Calculated properties

r2SCAN+D3(BJ) run on ZrBr2I2 (space group P-1) finished: lattice constant a = 7.017 Å, lattice constant b = 7.697 Å, lattice constant c = 7.699 Å